β-ZrF4(100) with one extra ZrF4 unit, ligand transfer F* + SiCl2(CH3)2 → Cl* + SiFCl(CH3)2, which hands Cl to the added Zr atom (originally bonded to 6 F), 1.54 nm² slab cell; r2SCAN+rVV10; net Bader charge on the reacting Zr atom at the saddle point 2.82 e; net Bader charge on the reacting F atom at the saddle point -0.82 e; net Bader charge on the reacting Si atom at the saddle point 2.94 e; net Bader charge on the reacting Cl atom at the saddle point -0.63 e
hydroxylated m-ZrO2(-111) surface (4.5 bridging OH/nm²), reaction HfCl4 → HfCl3* + Cl*, in-plane cell area 1.33 nm²; r2SCAN+rVV10 (remark: an unconfirmed saddle; the saddle may be that of another motion); Bader partial charge on the reacting Zr atom in the transition-state structure 2.60 e; Bader partial charge on the reacting O atom in the transition-state structure -1.28 e; Bader partial charge on the reacting Hf atom in the transition-state structure 2.56 e; Bader partial charge on the reacting Cl atom in the transition-state structure -0.73 e